Simulation summary

When a Si atom (in SiH3; bonded to 3 H, and to Si of the surface) of reacted SiH4 (split into SiH3 (on Si) and H (on Si)) on bare Si(100), with buckled dimers (p(2×2)) (coverage 0.85 per nm²) is calculated with HSE06 ΔSCF on r2SCAN+rVV10 geometries (remark: not checked against measurements; other products may be lower), the core-level Si 2p3/2 binding-energy shift (relative to Si bonded to 4 H in gaseous SiH4) is -1.81 eV.
We ran ωB97M-V/SMD//B3LYP-D4 on the intermediate in the aqueous cleavage of the Ge-O bond of GeH(GeH3)2-OH (a cluster model of germanium) by HF with H3O⁺ (3 further explicit waters, etchant at 1 mol/L, its parts already together, associative path; at this point: adduct) and found that its Ge-O Wiberg bond order (bond to the leaving group) is 0.16, its intrinsic atomic orbital charge on the central Ge is 0.58 e, its intrinsic atomic orbital charge on the leaving O is -0.76 e and its Ge-F Wiberg bond order (new bond) is 0.46.
When bare HfO2(001) (monoclinic, rearranged, 0.9 HF adsorbed per nm²) (1.05 nm² surface cell) is calculated with r2SCAN+rVV10 (remark: from a provisional projection), the mean H-O ICOHP (added H bonded to 1 O) is -9.22 eV and the mean H-O bond order ICOBI (added H bonded to 1 O) is 0.73.
When the gas-phase ligand exchange Ru(acac)2(CO)2 + SiH2Cl2 → Ru(acac)Cl(CO)2 + SiH2ClOC(CH3)(CHC(CH3)(O)) (acac: acetylacetonate) is calculated with ωB97M-V//ωB97X-D3(BJ) (ωB97X-V for some structures), the Eckart tunneling factor at the highest transition state (100 °C) is 1, the Eckart tunneling factor at the highest transition state (200 °C) is 1, the Eckart tunneling factor at the highest transition state (300 °C) is 1 and the Eckart tunneling factor at the highest transition state (400 °C) is 1.
When tetragonal (P42/nmc) HfO2 with Be on 6.25% of the cation sites and compensating vacancies on 3.12% of the O sites (stress-free, one quasi-random Hf30Be2O62 cell) is calculated with DFT-r2SCAN (remark: not checked against measurements; the tetragonal cell is distorted, and is tetragonal only on average), the shortest edge of the pseudocubic cell is 5.066 Å, the middle edge of the pseudocubic cell is 5.071 Å and the longest edge of the pseudocubic cell is 5.158 Å.
We ran transition-state theory on r2SCAN+rVV10 on dichlorobis(cyclopentadienyl)hafnium adsorbed on a full inhibitor layer of (dimethylamino)trimethylsilane (bound by SiMe3(NMe2) → SiC5H14N* + ½ H2; 2.0 per nm²), less one molecule per cell, on clean tungsten (110) surface (cell footprint 1.48 nm², gas pressure set to 10 Pa) (remark: not checked against measurements; with estimated vibrations) and found that its log10 of the equilibrium fractional coverage by the intact molecule, ignoring reactions (250 °C) is 0.0.
When the reaction PhSH → SH* + C6H5* (PhSH = benzenethiol) on bare Cu(111) (0.88 nm² cell, gas at 10 Pa) is calculated with transition-state theory on rev-vdW-DF2//r2SCAN+rVV10 (remark: this method missed its lab check on sticking probabilities; the product can fall back, so it assumes a further step that takes 1 s; with estimated vibrations), the log10 of the net rate per site in s⁻¹, ignoring competing reactions (150 °C) is -4.1, the log10 of the net rate per site in s⁻¹, ignoring competing reactions (250 °C) is -6.0, the log10 of the net rate per site in s⁻¹, ignoring competing reactions (350 °C) is -7.2 and the log10 of the net rate per site in s⁻¹, ignoring competing reactions (450 °C) is -8.1.
When Rh_6 on clean α-MoO3(010) (best structure from the search, no reaction with the substrate) is calculated with DFT-PBEsol (remark: the same calculation in r2SCAN+rVV10 missed its lab check; an atom lies within the surface), the energy to detach one atom as an isolated adatom is 0.29 eV.